First-principles data

SrMg2Rh in R3m, (11-20) surface, 4.6 Å film by DFT (PBEsol) → E_vac − E_F 3.1 eV
Co3CuNi4 in P2/m by HSE06 hybrid DFT (remark: doubtful: it includes the strain energy of another functional's geometry) → E_form 0.0 eV atom⁻¹
L12 MnNi3 in Pm-3m, scandium dopant on a nickel site (Sc_{Ni}), 1 of 24 replaced by DFT (PBEsol) → substitution energy -0.2 eV
AlRh3(100) slab in I4/mmm, film 5.7 angstroms in thickness by BEEF-vdW → calculated band gap E_g 0.0 eV
HfInNiPt(110) slab in F-43m, film 6.8 angstroms in thickness by DFT (PBEsol) → near-Fermi-level density of states (DOS, window half-width ≈ 0.2 eV) 0.568 states/eV per atom
F6TaTl in R-3, neutral hydrogen interstitial defect (H_{i}), supercell of 32 atoms by AM05 → total spin moment m_s of the cell 0.998 Bohr magnetons, maximum local spin moment 0.343 Bohr magnetons
NiPt3(11-20) slab in R-3m, film 6.8 angstroms in thickness by HSE03 → calculated band gap E_g 0.0 eV
BaCuO2 in P4/mmm, neutral Ba vacancy, 32-atom cell by r2SCAN+D4 → near-Fermi-level density of states (DOS, window half-width ≈ 0.4 eV) 0.475 states/eV per atom